DFT results

* RePt$_{3}$Fe$_{4}$ (Fmm2): DFT (PBEsol) (remark: not the ground state; doubtful) cell volume per atom 13 Å³/atom